crystal	symmetry	method	result
rhombohedral BaSr2Lu4O9	R3	MACE-MPA-0 (machine-learned potential)	elastic stiffness coefficient c44 46.23 GPa; frequency of the highest optical mode at Γ in the computed cell 670.0 cm-1; formation energy referenced to the R3 phases of Ba3Lu4O9 and Sr3Lu4O9 -12.09 meV atom⁻¹; Poisson's ratio (Voigt–Reuss–Hill average) 0.282; longitudinal sound velocity vl (polycrystalline) 5.057 km s⁻¹; shear sound speed (polycrystalline) 2.788 km s⁻¹
tetragonal europium hydride chloride (EuHCl)	P4/nmm	DFT (PBEsol)	elastic stiffness coefficient c44 32.10 GPa; largest local magnetic moment (spin contribution) 6.709 μ_B; Poisson's ratio (Voigt–Reuss–Hill average) 0.244; longitudinal sound velocity vl (polycrystalline) 3.842 km s⁻¹; shear sound speed (polycrystalline) 2.236 km s⁻¹; θD^el 284.8 K
tetragonal NaBaNb2O6	P4/mmm	MACE-MPA-0 (machine-learned potential)	elastic stiffness coefficient c44 66.40 GPa; Poisson's ratio (Voigt–Reuss–Hill average) 0.279
tetragonal La2RuZn4	P4/nmm	PET-OMat-S (machine-learned potential)	elastic stiffness coefficient c44 33.36 GPa; Poisson's ratio (Voigt–Reuss–Hill average) 0.296; longitudinal sound velocity vl (polycrystalline) 4.022 km s⁻¹; shear sound speed (polycrystalline) 2.163 km s⁻¹; θD^el 263.5 K
tetragonal Sc3Ni2Ga	P4/mmm	PET-OMat-S (machine-learned potential)	elastic stiffness coefficient c44 53.16 GPa; Poisson's ratio (Voigt–Reuss–Hill average) 0.296; longitudinal sound velocity vl (polycrystalline) 5.432 km s⁻¹; shear sound speed (polycrystalline) 2.923 km s⁻¹; θD^el 378.5 K
Ti2NbCN2	I4/mmm	PET-MAD-S 1.6 (machine-learned potential)	elastic stiffness coefficient c44 125.6 GPa; Poisson's ratio (Voigt–Reuss–Hill average) 0.244; longitudinal sound velocity vl (polycrystalline) 8.748 km s⁻¹; shear sound speed (polycrystalline) 5.088 km s⁻¹; θD^el 775.2 K
Ag5Cu4	R3	PET-MAD-S 1.6 (machine-learned potential)	elastic stiffness coefficient c44 37.54 GPa; Poisson's ratio (Voigt–Reuss–Hill average) 0.334
hexagonal CsSnBi	P6_3mc	DFT (PBEsol)	elastic stiffness coefficient c44 14.15 GPa; Poisson's ratio (Voigt–Reuss–Hill average) 0.265; longitudinal sound velocity vl (polycrystalline) 2.478 km s⁻¹; shear sound speed (polycrystalline) 1.402 km s⁻¹; θD^el 133.3 K
BaAgZn2	R-3m	MACE-MPA-0 (machine-learned potential)	elastic stiffness coefficient c44 10.78 GPa; Poisson's ratio (Voigt–Reuss–Hill average) 0.322; longitudinal sound velocity vl (polycrystalline) 2.991 km s⁻¹; shear sound speed (polycrystalline) 1.534 km s⁻¹; θD^el 171.2 K
chalcopyrite MgSnAs2	I-42d	DFT (PBEsol)	elastic stiffness coefficient c44 30.49 GPa; Poisson's ratio (Voigt–Reuss–Hill average) 0.316; longitudinal sound velocity vl (polycrystalline) 4.255 km s⁻¹; shear sound speed (polycrystalline) 2.207 km s⁻¹; θD^el 243.4 K
SrNiCuSi	R3m	SevenNet-0 (machine-learned potential)	elastic stiffness coefficient c44 13.13 GPa; Poisson's ratio (Voigt–Reuss–Hill average) 0.337; longitudinal sound velocity vl (polycrystalline) 4.438 km s⁻¹; shear sound speed (polycrystalline) 2.203 km s⁻¹; θD^el 275.2 K
HfZrCoSi2	I-4m2	PET-OMat-S (machine-learned potential)	elastic stiffness coefficient c44 38.91 GPa; Poisson's ratio (Voigt–Reuss–Hill average) 0.347; longitudinal sound velocity vl (polycrystalline) 5.254 km s⁻¹; shear sound speed (polycrystalline) 2.542 km s⁻¹; θD^el 333.8 K
trigonal Ta7NbC4	P3m1	PET-OMat-S (machine-learned potential)	elastic stiffness coefficient c44 87.93 GPa; Poisson's ratio (Voigt–Reuss–Hill average) 0.292
hexagonal Mo3InS3	P6_3/m	DFT (PBEsol)	elastic stiffness coefficient c44 22.80 GPa; Poisson's ratio (Voigt–Reuss–Hill average) 0.267; longitudinal sound velocity vl (polycrystalline) 3.491 km s⁻¹; shear sound speed (polycrystalline) 1.969 km s⁻¹; θD^el 242.9 K
tetragonal WCoNi2	I4/mmm	PET-OMat-S (machine-learned potential)	elastic stiffness coefficient c44 149.6 GPa; Poisson's ratio (Voigt–Reuss–Hill average) 0.301; longitudinal sound velocity vl (polycrystalline) 5.555 km s⁻¹; shear sound speed (polycrystalline) 2.964 km s⁻¹; θD^el 433.2 K
rhombohedral Cu2TeBr6	R-3	PET-MAD-S 1.6+D3(BJ) (machine-learned potential)	elastic stiffness coefficient c44 4.97 GPa; Poisson's ratio (Voigt–Reuss–Hill average) 0.282
Ti2Ni2CuAl5	P4/mbm	MACE-MPA-0 (machine-learned potential)	elastic stiffness coefficient c44 77.66 GPa; Poisson's ratio (Voigt–Reuss–Hill average) 0.324; longitudinal sound velocity vl (polycrystalline) 6.608 km s⁻¹; shear sound speed (polycrystalline) 3.376 km s⁻¹; θD^el 464.4 K
Hf3Zr2Nb2N7	R3m	SevenNet-l3i5 (machine-learned potential)	elastic stiffness coefficient c44 136.2 GPa; Poisson's ratio (Voigt–Reuss–Hill average) 0.321
MgCd2HgSe4	I-42m	r2SCAN meta-GGA	elastic stiffness coefficient c44 22.81 GPa; Poisson's ratio (Voigt–Reuss–Hill average) 0.362; longitudinal sound velocity vl (polycrystalline) 3.572 km s⁻¹; shear sound speed (polycrystalline) 1.661 km s⁻¹; θD^el 182.6 K
tetragonal Nb4CrN5	I4/m	MACE-MPA-0 (machine-learned potential)	elastic stiffness coefficient c44 16.32 GPa; Poisson's ratio (Voigt–Reuss–Hill average) 0.418; longitudinal sound velocity vl (polycrystalline) 6.520 km s⁻¹; shear sound speed (polycrystalline) 2.441 km s⁻¹; θD^el 374.8 K
trigonal AsSeCl	P3m1	MACE-MPA-0+D3(BJ) (machine-learned potential)	elastic stiffness coefficient c44 2.65 GPa; Poisson's ratio (Voigt–Reuss–Hill average) 0.303
tetragonal K4InCl5	I4/m	PET-OMAD-S (machine-learned potential)	elastic stiffness coefficient c44 5.37 GPa; frequency of the highest optical mode at Γ in the computed cell 140.4 cm-1; Poisson's ratio (Voigt–Reuss–Hill average) 0.299; longitudinal sound velocity vl (polycrystalline) 3.556 km s⁻¹; shear sound speed (polycrystalline) 1.903 km s⁻¹; θD^el 202.5 K
rhombohedral KRbSn2S3	R-3m	MACE-MPA-0 (machine-learned potential)	elastic stiffness coefficient c44 3.37 GPa; frequency of the highest optical mode at Γ in the computed cell 340.8 cm-1; Poisson's ratio (Voigt–Reuss–Hill average) 0.324; longitudinal sound velocity vl (polycrystalline) 3.049 km s⁻¹; shear sound speed (polycrystalline) 1.556 km s⁻¹; θD^el 156.1 K
Sr5SSe4	I4/mmm	PET-OMat-S (machine-learned potential)	elastic stiffness coefficient c44 22.21 GPa; Poisson's ratio (Voigt–Reuss–Hill average) 0.221; longitudinal sound velocity vl (polycrystalline) 4.277 km s⁻¹; shear sound speed (polycrystalline) 2.559 km s⁻¹; θD^el 269.5 K